First-principles data

trigonal Pb3Al2La2Ge (P3m1, #156)
functional: PBEsol
a: 4.843 Å
lattice constant c: 10.83 Å
theoretical density: 7.744 g/cm³
average nearest-neighbor distance ⟨d_NN⟩: 2.943 Å
distance from lead to the closest atom in its first coordination shell: 2.809 Å
first-shell Pb bond distance (max.): 2.867 Å